DFT results

compound	case	method	remark	result
N occupying the oxygen site in a-In2O3	charge -1, as a nitride ion, with N bonded to In at 2.10 Å, In at 2.12 Å, In at 2.15 Å, In at 2.22 Å	r²SCAN	a learned potential made the glass	highest harmonic wavenumber of the defect's atoms, with the host held 630 cm-1; Bader charge of that N -1.53 e
F_i in a-In-Ga-Zn-O (In:Ga:Zn = 10:1:1)	fluoride-type F with bonds of 2.10 Å to Zn and of 2.17 and 2.35 Å to In, defect in the -1 state	r²SCAN	a learned potential made the glass	highest harmonic wavenumber of the defect's atoms, with the host held 406 cm-1; Bader charge of that F -0.81 e
F interstitial in low-density amorphous InGaZnO4 (5.24 g/cm³)	defect charge -1, fluoride anion with Zn–F bonds of 2.00 Å and 2.03 Å	r²SCAN	a learned potential made the glass	highest harmonic wavenumber of the defect's atoms, with the host held 343 cm-1; Bader charge of that F -0.78 e
O_i in a-In-Ga-Zn-O (In:Ga:Zn = 3:2:1)	charge -2, as an oxide ion, with O bonded to Ga at 1.84 Å, Zn at 1.92 Å, In at 2.15 Å	r²SCAN	a learned potential made the glass	highest harmonic wavenumber of the defect's atoms, with the host held 638 cm-1; Bader charge of that O -1.30 e
O_i in a-In-Ga-Zn-O (In:Ga:Zn = 1:2:1)	charge -2, as an oxide ion, with O bonded to Ga at 1.90 Å, Ga at 1.93 Å, Zn at 1.95 Å	r²SCAN	a learned potential made the glass	highest harmonic wavenumber of the defect's atoms, with the host held 571 cm-1; Bader charge of that O -1.33 e
amorphous indium gallium oxide (In:Ga = 1:1 in atomic ratio) with interstitial fluorine	defect charge -1, fluoride anion with In–F bonds of 2.16 Å and 2.18 Å	r²SCAN	a learned potential made the glass	highest harmonic wavenumber of the defect's atoms, with the host held 434 cm-1; Bader charge of that F -0.80 e
amorphous indium gallium oxide (In:Ga = 2:1 in atomic ratio) with interstitial oxygen	charge -2, as an oxide ion, with O bonded to Ga at 1.88 Å, Ga at 1.95 Å, In at 2.24 Å	r²SCAN	a learned potential made the glass	highest harmonic wavenumber of the defect's atoms, with the host held 591 cm-1; Bader charge of that O -1.33 e
one added water molecule (whole or as two hydroxyls) in amorphous In-Ga-Zn oxide (In:Ga:Zn = 2:1:3)	charge 0, as two hydroxyls, with O bonded to Zn at 2.01 Å, In at 2.18 Å, In at 2.30 Å, and O bonded to Zn at 1.92 Å, In at 2.13 Å	r²SCAN	a learned potential made the glass	highest harmonic wavenumber of the defect's atoms, with the host held 3021 cm-1; mean Bader charge of that O -1.28 e
F on O's site in amorphous In-Ga oxide (In:Ga = 3:1)	charge +1, as a fluoride ion, with F bonded to Ga at 1.98 Å, In at 2.15 Å	r²SCAN	a learned potential made the glass	highest harmonic wavenumber of the defect's atoms, with the host held 360 cm-1; Bader charge of that F -0.79 e
amorphous gallium zinc oxide (Ga:Zn = 2:1 in atomic ratio) with interstitial oxygen	charge -2, as an oxide ion, with O bonded to Ga at 1.90 Å, Ga at 1.97 Å, Zn at 2.00 Å, Zn at 2.37 Å	r²SCAN	a learned potential made the glass	highest harmonic wavenumber of the defect's atoms, with the host held 563 cm-1; Bader charge of that O -1.32 e
one added water molecule (whole or as two hydroxyls) in amorphous In-Ga-Zn oxide (In:Ga:Zn = 4:2:3)	charge 0, as two hydroxyls, with O bonded to In at 2.19 Å, In at 2.19 Å, Ga at 2.29 Å, and O bonded to In at 2.13 Å, In at 2.16 Å	r²SCAN	a learned potential made the glass	highest harmonic wavenumber of the defect's atoms, with the host held 3435 cm-1; mean Bader charge of that O -1.30 e
O_i in a-In-Ga-Zn-O (In:Ga:Zn = 4:1:1)	charge -2, as an oxide ion, with O bonded to Ga at 1.93 Å, Zn at 1.99 Å, In at 2.12 Å, In at 2.52 Å	r²SCAN	a learned potential made the glass	highest harmonic wavenumber of the defect's atoms, with the host held 533 cm-1; Bader charge of that O -1.30 e